Calculations on the vacancy–vacancy complex (V_{O}–V_{O}) in rutile germanium dioxide (charge +1, spin 1/2, about C2h symmetry, nucleus: O with 3 Ge at 1.86 to 1.97 Å, 1.97 Å from the atom with the most spin, mean of 4 alike) with r2SCAN on HSE06 geometries yield a ¹⁷O nuclear quadrupole coupling e²Qq/h of 7.19 MHz and a spin-up minus spin-down electron count in the atom's Voronoi cell of 0.045 electrons. With r2SCAN on HSE06 geometries, we obtain for Zn-site Mo (Mo_{Zn}) in wurtzite zinc oxide in P63mc (charge +3, spin 1/2, about Cs symmetry, nucleus: O with 1 Mo at 1.96 Å and 3 Zn at 2.09 to 2.13 Å, 1.96 Å from the atom with the most spin) a ¹⁷O nuclear quadrupole coupling e²Qq/h of 1.47 MHz and a spin-up minus spin-down electron count in the atom's Voronoi cell of 0.061 electrons.